DFT results

V_O defect in the interface region of a-ZrO2 on a-Al2O3, at a depth of 0.9 Å in amorphous Al2O3 from interface 1, with 2 Al and 1 Zr nearest neighbors | HISS (remark: one site in one model; a metastable level in HSE06; includes a wider rearrangement of the stack; not converged with the cell's size; the same calculation in HSE06 missed its lab check) | +1/0 trap level above the valence band edge of amorphous ZrO2 4.31 eV